Simulation summary

Calculations on an O atom (bonded to 2 In, 1 Ga and 1 Zn; 3.97 Å from the defect) at interstitial H (charge -1; as a hydroxyl; nearest metals Ga at 2.5 Å, Zn at 2.5 Å, Ga at 2.9 Å, Zn at 2.9 Å and Zn at 3.2 Å) in amorphous InGaZnO4 of low density (4.75 g/cm³) with r²SCAN (remark: not checked against measurements; a learned potential made the glass; metals trap two of the electrons, and in HSE06 such forms are almost never as stable as charge +1; includes a lasting rearrangement of the glass; without the cell's charged background, about 0.2 eV higher per unit of positive charge; with the core hole its sign may differ) yield an initial-state O 1s binding-energy shift (relative to its element's mean in the defect-free film) of -0.20 eV and an initial-state O 1s binding-energy shift (relative to the same atom without the defect) of 0.05 eV.
Calculations on gaseous TeOF2 (name: difluorooxotellurium) with binary-encounter-Bethe (BEB) theory on Hartree-Fock orbitals with an ωB97M-V threshold (remark: not checked against measurements) yield a total electron-impact ionization cross section at 12 eV of 0.0365 Å², a total electron-impact ionization cross section at 15 eV of 0.369 Å², a total electron-impact ionization cross section at 20 eV of 1.30 Å², a total electron-impact ionization cross section at 30 eV of 3.40 Å², a total electron-impact ionization cross section at 50 eV of 5.57 Å² and a total electron-impact ionization cross section at 70 eV of 6.41 Å².
Calculations on Ba on Hf's site next to N on O's site in monoclinic HfO2 in P21/c (charge +3, at a 3-fold site of O, C1 symmetry, local vibrational mode: the highest of 2, mainly a stretch of O-N) with PBEsol at r2SCAN's lattice (remark: its lab check passed, but had no case like this) yield a harmonic wavenumber of 1365 cm-1.
Calculations on an O atom (bonded to N, and to Al of the surface) of intact adsorbed N2O on amorphous Al2O3 with 7.2 F atoms/nm² (at a coverage of 0.90/nm²) with r2SCAN+rVV10 (remark: one small patch, and a learned potential made the glass; the surface is metastable, as it has a lower form) yield a bond length O-N of 1.20 Å, a bond length O-Al (to the surface) of 2.11 Å and a height above the adsorbate-free surface's top heavy atom of 0.2 Å.
With r2SCAN + T-matrix and Boltzmann transport, we obtain for the point defect Sn(C) in 4H-silicon carbide (4H, hexagonal carbon site, +1 charge state with 1 unpaired electron, defect density 1e20 cm⁻³, electron-phonon scattering neglected, isotropic average) (remark: this method missed its lab check on dopants that give free carriers; the defect's scattering is probably a little low; leaves out scattering by the defect's spin or reorientation; rough, as its electronic state depends on the k-points) a lattice thermal conductivity at 300 K (with only the defect's force-constant change) of 181 W/(m K).
Calculations on substitutional Rh on the Si site at the 30° Shockley partial dislocation in cubic silicon (Si) in Fd-3m, #227 (Burgers vector 1/6⟨112⟩, line along ⟨110⟩, glide plane (111), core structure: glide set, with its core atoms paired along the line, one defect per 15.4 Å of line) with r²SCAN yield a distance from Rh to its nearest atom (in the bulk, charge +1) of 2.33 Å and a Löwdin charge of Rh (in the bulk, charge +1) of 0.17 e.
With r2SCAN+rVV10, we obtain for MoCl5 adsorbed on wurtzite CoO(0001) with 5.7 bridging OH per nm² (a model of native cobalt oxide) (in-plane cell area 1.40 nm²) (remark: includes a rearrangement of the surface) a shortest distance from the molecule's Mo to the surface's O of 1.74 Å, a shortest distance from the molecule's Cl to the surface's Co of 2.29 Å, a shortest distance from the molecule's Cl to the surface's H of 2.28 Å, an elongation of the molecule's most stretched Mo-Cl bond on adsorption of 17 % and a net Bader charge of the adsorbed molecule of -0.72 e.
Calculations on gaseous TaCl5(NH3) with PBE0-D3(BJ) yield a dipole moment of 4.26 D, a HOMO energy of -8.49 eV, a calculated HOMO-LUMO gap of 5.26 eV, a zero-point energy of 120.4 kJ/mol, a standard entropy at 298 K of 441 J/(mol K) and a harmonic wavenumber of the strongest infrared band of 356 cm-1.
Calculations on a Zn atom (bonded to 4 O; 2.68 Å from the defect) at an O vacancy holding one H (charge +1; as H on metal; the missing O was bonded to 1 In and 3 Zn; nearest metals Zn at 1.7 Å, In at 2.1 Å, Zn at 2.2 Å, Zn at 2.5 Å and Zn at 3.1 Å) in amorphous In-Zn oxide (In:Zn = 1:3) with HSE06 on r2SCAN geometries (remark: such values missed their lab check; a learned potential made the glass) yield a quadrupole coupling C_Q of ⁶⁷Zn of 15.2 MHz.
Calculations on the point defect Te(O) in β-gallium oxide in C2/m, #12 (O site with 3 Ga ligands, mean bond length 1.91 Å, net spin moment 0 μB when the charge is +4 and 1 μB when it is +3) with HISS (remark: the same atoms are lower as another defect; a lower electronic state was found; one charge is never the lowest (negative U); an unsure charge correction; from an extrapolated curve; such values missed their lab check) yield a relaxation energy (charge +3, from the geometry of charge +4) of 2.28 eV.
With scalar-relativistic Hartree-Fock, we obtain for an isolated pair of neutral F and Ta atoms (lowest electronic state found, spin-unrestricted) (remark: unlike r2SCAN's) a net number of unpaired spins (0.7 Å apart) of 2, a net number of unpaired spins (0.9 Å apart) of 4, a net number of unpaired spins (1 Å apart) of 2, a net number of unpaired spins (1.1 Å apart) of 2, a net number of unpaired spins (1.2 Å apart) of 2 and a net number of unpaired spins (1.3 Å apart) of 2.
With r²SCAN, we obtain for wurtzite GaN with Mg on 16.7% of the cation sites and Si on 16.7% of the cation sites ((0001) film at 0% biaxial strain, one quasi-random Ga32Mg8Si8N48 cell) (remark: not checked against measurements) a lattice constant a of 3.171 Å and a lattice constant c of 5.134 Å.